DFT results

compound & symmetry & method & result \\
\hline
RbCsSeF$_6$ & P3m1 & r2SCAN & energy separation between the two highest valence bands 1.90 eV \\
MoHg$_2$TlF$_6$ & Immm & r²SCAN+U & nearest-neighbour Mo–F distance 1.88 Å; nearest-neighbour Tl–F distance 2.84 Å; nearest-neighbour Hg–F distance 3.16 Å \\
Ti3Ta2MoB4 & Amm2 & r2SCAN & imaginary part of the interband dielectric function at 3 eV 16; imaginary part of the interband dielectric function at 5 eV 12 \\
rubidium beryllium phosphate (RbBePO$_4$) & Pna2$_1$ & r²SCAN shifted to the HSE06 gap & zero-frequency electronic refractive index 1.57; high-frequency dielectric constant 2.45; real refractive index (589 nm) 1.57; zero-frequency electronic birefringence Δn(0) 0.009; birefringence at 589 nm 0.009; reciprocal dispersive power 90 \\
V7Fe6 & R-3m & r2SCAN & mean Bader basin volume V$_{Bader}$ of V 11.5 Å^3; mean Bader basin volume V$_{Bader}$ of Fe 13.3 Å^3 \\
PdCoTiZr & P4mm & r2SCAN & ΔE$_f$ -0.46 eV per atom \\
HgRb$_6$S$_4$ & P6$_3$mc & HSE06 & computed smallest direct gap 2.55 eV; computed band gap in the presence of spin-orbit coupling 2.52 eV; computed minimum vertical band gap in the presence of SOC 2.52 eV \\
C$_8$H$_5$F$_3$O$_2$ & P2$_1$/c & r²SCAN+rVV10 shifted to the HSE06 gap & absorption threshold for vertical transitions at α = 1 μm⁻¹ 4.53 eV; computed blueshift of the absorption onset from the bandgap 0.08 eV; absorption threshold for vertical transitions at α = 10 μm⁻¹ 4.53 eV; α at 589 nm (direct transitions only) 0.00 per μm; ideal solar cell efficiency η (thickness L = 0.5 μm, direct absorption) 0.0 % \\
ZrCu$_2$Cs$_2$Se$_4$ & C222 & r²SCAN+rVV10 & mean Bader charge on cesium atoms 0.78 e; mean Bader charge on copper atoms 0.31 e; mean Bader charge on zirconium atoms 1.82 e; mean Bader charge on selenium atoms -1.00 e \\
PtNi$_4$Y$_2$Ge$_3$ & P-4m2 & r2SCAN & L* (CIELAB colour) 78; redness (a*) 1; CIELAB b* 6; chroma C* 6 \\
AlTlRb$_2$Sb$_2$ & Ibam & r²SCAN+rVV10 & effective mass of electrons 0.37 m0 \\
CaZn2F6 & C2/m & r²SCAN shifted to the HSE06 gap & absorption threshold for vertical transitions at α = 1 μm⁻¹ 7.97 eV; computed blueshift of the absorption onset from the bandgap 1.09 eV; absorption threshold for vertical transitions at α = 10 μm⁻¹ 8.47 eV; α at 589 nm (direct transitions only) 0.00 per μm; ideal solar cell efficiency η (thickness L = 0.5 μm, direct absorption) 0.0 % \\